HSE06 run on Sc3Y2Al2N7 [No. 160] finished: calculated density = 4.874 g/cc, mean nearest-neighbour (NN) spacing = 2.225 angstrom, lattice constant a = 3.182 angstrom, c lattice constant = 54.18 angstrom, mean Y-site bond distance (CN = 6) = 2.346 angstrom
HSE06+BSE run on PbTiGeO5 [No. 15] finished: reflectance at 589 nm = 17.99 %, refractive index n (λ = 589 nm) = 2.473
HSEsol run on NpGa3 [No. 123], under uniaxial strain of +2.25% in the [110] direction (remark: not the ground state) finished: calculated energy band gap = 0.00 eV
r²SCAN run on AgCdSbS4 [No. 1] finished: hole effective mass mh* harmonically averaged over directions = 3.912 m₀, energy relative to the ordered I-4 structure = 81.16 meV/atom